compound; space group; functional; density of states N(E) averaged over approximately EF ± 0.2 eV [states/eV per atom]
YScSb; P4/nmm, #129; HSE03; 0.719
MgZr3; Pmmn, #59; DFT-r2SCAN; 0.905